compound & space group & method & ⟨d_NN⟩ (K site, 4-fold coordination) [Å] \\
\hline
K2HgSnSSe3 & Cm & GGA-PBEsol & 3.240 \\